First-principles data

Task: estimate the GGA-PBEsol result for the (100) surface of Sc4SiTe3 in I4/mmm (5.7 Å film).
Answer: surface energy per unit area 0.49 J m-2

Q: What does r²SCAN give for the (110) surface of Rb2Co2NiS4 in Fmmm (7.3 Å film)?
A: The surface energy per unit area is 0.80 J m-2.

Q: What does vdW-DF3-opt2 give for the (100) surface of Pt5Au4 in I4/mmm (8.5 Å film) (remark: doubtful: it includes the strain energy of another functional's geometry)?
A: The surface energy per unit area is 1.96 J m-2.

Task: estimate the HISS result for the (11-20) surface of Cd2Zn3STe4 in R3m (6.5 Å film) (remark: doubtful: it includes the strain energy of another functional's geometry).
Answer: surface energy per unit area 0.24 J m-2

Task: estimate the HSE result for the (001) surface of ZrAuGa in Pnma (11.8 Å film) (remark: doubtful: it includes the strain energy of another functional's geometry).
Answer: surface energy per unit area 2.10 J m-2

Q: What does r²SCAN give for the (010) surface of ordered Cd0.2Hg0.4Zn0.4Te in R3m (4.5 Å film)?
A: The surface energy per unit area is 0.17 J m-2.

Q: What does r²SCAN+rVV10 give for the (10-10) surface of Zr6CO2 in P-31m (4.9 Å film) (remark: doubtful: it includes the strain energy of another functional's geometry)?
A: The surface energy per unit area is 1.87 J m-2.

Task: estimate the r²SCAN+SOC result for the (10-11) surface of Ta12Cr in R-3m (13.8 Å film) (remark: doubtful: it includes the strain energy of another functional's geometry).
Answer: surface energy per unit area 2.61 J m-2

Q: What does r²SCAN give for the (001) surface of Ni8Te in I4/mmm (5.4 Å film)?
A: The surface energy per unit area is 1.82 J m-2.

Q: What does MACE-MPA-0+D3(BJ) (machine-learned potential) give for the (10-10) surface of SrZnO2 in P3121 (11.4 Å film)?
A: The surface energy per unit area is 1.24 J m-2.

Q: What does r²SCAN give for the (010) surface of BaV2O6 in P21/c (5.3 Å film)?
A: The surface energy per unit area is 0.61 J m-2.

Q: What does MS0 give for the (100) surface of La3GeS2 in Immm (8.5 Å film) (remark: doubtful: it includes the strain energy of another functional's geometry)?
A: The surface energy per unit area is 1.10 J m-2.